{"compound": "orthorhombic As1 H1 Si1", "space_group": "Pnma", "method": "a calculation of effective masses (r²SCAN on HSE06+D3's structure, without spin-orbit coupling)", "mean hole mass [mₑ]": 0.97, "density-of-states mass of the electrons [mₑ]": 0.82, "electron mass in the lightest direction [mₑ]": 0.15, "electron mass in the heaviest direction [mₑ]": 4.35, "electrons' distance to the next band at their edge [eV]": 0.17, "density-of-states mass of the holes [mₑ]": 1.23}
{"compound": "cubic Lu1 O6 Ra2 Ta1", "space_group": "Fm-3m", "method": "hybrid DFT (HSE06)", "formation energy [eV/atom]": -3.21}
{"compound": "tetragonal Ba1 Ir2 P2", "space_group": "I4/mmm", "method": "DFT (r2SCAN)", "share of sunlight that a flat surface absorbs [%]": 56, "plasmonic quality −ε1/ε2 at 633 nm": 0.00, "reflectance at 633 nm [%]": 38, "transmittance of daylight through a film 10 nm thick [%]": 40, "contrast of the reflectance between polarisations at 633 nm [points]": 2, "ratio of the second-greatest to the greatest of the three principal plasma energies": 1}
{"compound": "K2Ge3O7", "space_group": "C2/c", "method": "hybrid DFT (HSE06)", "theoretical band gap [eV]": 4.76}